Calculated properties

We ran PBE on ScRuP in P-62m (-1% biaxial strain in the (0001) plane) and found that its perpendicular strain ε$_{⊥}$ along the (0001) normal is 0.818 %. We ran r²SCAN on Hf2TiVO8 in Cm and found that its a-axis lattice constant is 12.52 Å, its length of lattice vector b is 3.866 Å, its lattice parameter c is 6.724 Å, its mass per unit volume is 6.192 g/cm^3, its average distance from each atom to its closest neighbor is 1.888 Å and its β (conventional cell) is 105.8 deg. We ran PBE on monoclinic Cr3Se4 in C2/m (+2% uniaxial strain along [010], other dimensions held) and found that its net magnetization is 1.43 μB/atom. We ran PBE on Na$_{2}$LiInP$_{2}$ (sodium lithium indium phosphide) in P$\bar{4}$m2, tetragonal and found that its lowest ω$_{opt}$(Γ) (< 0 if imaginary) is 85.07 cm^-1. We ran rev-vdW-DF2 on GePb6C7 in R3m and found that its near-Fermi-level density of states (DOS, window half-width ≈ 0.4 eV) is 0.345 states/eV per atom. When GaSBr in Pmmn (-3.6% uniaxial strain along [010]) is calculated with PBE+D3(BJ), the lowest ω$_{opt}$(Γ) (< 0 if imaginary) is 61.78 cm^-1. We ran r²SCAN on intermetallic MoAg in Cmmm, orthorhombic and found that its near-Fermi-level density of states (DOS, window half-width ≈ 0.2 eV) is 0.640 states/eV per atom and its mean Fermi speed is 6.106 10⁵ m/s. We ran PBE on a 2D sheet of WS$_{2}$ (tungsten sulfide) (uniaxial strain of +1% parallel to the shortest primitive vector) and found that its CBM depth below vacuum is 3.94 eV.